Calculations on Pb4Cu2SeTe5 (space group P3m1) with DFT (PBEsol) yield a density of 8.496 g/cm³, a mean distance to the nearest neighbour of 2.941 Å, a lattice constant a of 4.234 Å, a lattice constant c of 21.06 Å and a mean distance from the Cu site to its 6 nearest neighbours of 2.772 Å.